Calculated properties

* cubic SiC (3C, F-43m) doped with 7.6×10²⁰ cm⁻³ Bi (1.56% of the Si sites), regularly spaced neutral dopants, constrained to the pristine r2SCAN cell: r2SCAN meta-GGA (remark: not checked against measurements) spin–orbit coupling (SOC) contribution to the Fermi level position above the conduction band bottom for rigid-band filling of the pure host to the same electron density 0.000 eV
* ThCr2Si2-type As₂BaRu₂, r2SCAN-relaxed structure: LAK ρ₀λ product along a (constant mean free path approximation) 22.4 ×10⁻¹⁶ Ω m², product of bulk resistivity and electron mean free path for current along c, with constant mean free path 42.7 ×10⁻¹⁶ Ω m², constant-mean-free-path ρλ (harmonic mean over the three principal axes) 26.6 ×10⁻¹⁶ Ω m²
* a-HfO₂ with an OH site density of 6.7 sites/nm², reaction O-[C8H11O2Si]* + Hf(NMe2)4 → O-Hf(NMe2)3* + [C8H11O2Si]NMe2* (Hf(NMe2)4 = tetrakis(dimethylamido)hafnium) at a full inhibitor layer of trimethoxy(phenyl)silane (bound by SiPh(OMe)3 + H* → SiC8H11O2* + CH4O; 2.5 per nm²), less one molecule per cell,, in-plane cell area 1.19 nm², pressure of the gas 10 Pa: transition-state theory on HSE06-D3(BJ)//r2SCAN+rVV10 (remark: not checked against measurements; an unconfirmed saddle; one patch of a glass that a learned potential made; the reference layer relaxed to a lower form; with estimated vibrations) decadic logarithm of the rate coefficient in s⁻¹ for reaction out of the adsorbed state at 250 °C -4.6
* tausonite (O₃SrTi), Cu substituting for Ti (Cu_Ti): HSE06 hybrid DFT (remark: less sure for a partly filled d or f shell; a charge may not be stable; the host's gap is unsure; this method missed its lab check) E(-3/-2) - E_VBM 3.23 eV, E_CBM - E(-3/-2) 0.11 eV
* beta-N₄Si₃, Tc substituting for Si (Tc_Si), charge -1, atom: Si with 4 N at 1.66 to 1.76 Å, 3.0 Å from the defect: r2SCAN ΔSCF (remark: such values missed their lab check; the frozen core may make Si's shifts 10 to 20% too large) Si 2p core-level shift relative to the perfect crystal -1.00 eV, initial-state contribution to the Si 2p core-level shift relative to the perfect crystal -0.92 eV, ΔEB(Si 2p) due to final-state effects (vs. the pristine host) -0.08 eV
* the gas-phase reaction AsH2(NMe2) → AsH3 + MeN=CH2: r2SCAN-D4//PBE0-D3(BJ) (remark: not checked against measurements) ΔH_298K for the reaction 62.0 kJ/mol
* TaCl₄ adsorbed on (10-11)-oriented ε-TaN terminated by nitrogen atoms: RPBE//rev-vdW-DF2 (remark: the same calculation in rev-vdW-DF2 missed its lab check on binding energies) Gibbs adsorption energy within the harmonic approximation at 200 °C and 10 Pa -1.78 eV, Gibbs adsorption energy within the harmonic approximation at 300 °C and 10 Pa -1.48 eV, Gibbs adsorption energy within the harmonic approximation at 400 °C and 10 Pa -1.19 eV
* molybdenum (110) surface with a half-monolayer (2×1) oxygen overlayer in threefold hollow sites, after adsorption of 14.3 chlorine atoms per square nanometer, A = 1.12 nm² per surface cell: r2SCAN+rVV10 (remark: a rebuilt layer, which a real surface needn't reach) mean Bader charge of lifted surface Mo bonded to 3 Cl from the added atoms, before modification 0.62 e, ⟨q_Bader⟩ after modification, lifted surface Mo bonded to 3 added Cl 1.84 e, initial mean length of the Mo–O back bonds that survive modification, for surface Mo that ends up lifted and bonded to 3 added Cl 2.038 angstrom, average post-modification Mo–O bond distance over the unbroken backbonds of lifted surface Mo coordinated to 3 added Cl 1.780 angstrom
* clean W(110) single-crystal surface, ordered monolayer of the alkyne C6H10 (R-C≡CH → RCC* + ½ H2, R = butyl), 4.72 molecules/nm², 1 per cell: rev-vdW-DF2 (remark: this kind of calculation missed its lab check; such changes were mostly too negative) ΔΦ -1.14 eV
* wurtzite-type Al₀.₆₇Sc₀.₃₃N with gallium substituted on 8.33% of the cation sites, (0001) epitaxial film, 0% biaxial strain, alloy modeled by one Al₂₈Sc₁₆Ga₄N₄₈ SQS: DFT-LDA (remark: not checked against measurements) a-axis lattice constant 3.248 angstrom, lattice parameter c 4.949 angstrom
* gas-phase dissociation In(NMe2)3⁻ → In(NMe2)2 + NMe2⁻: ωB97M-V//ωB97X-D3(BJ) (remark: not checked against measurements) D(0 K) 2.76 eV
* AsH3 adsorbed on fluorinated β-Ga2O3(010), with 2.9 terminal F and 8.7 bridging F per nm², coverage 0.73 per nm², intact: RPBE-D3//r2SCAN+rVV10 (remark: not checked against measurements; the surface is metastable, as it has a lower form; a bond of the surface opens) adsorption energy (negative if bound) -0.94 eV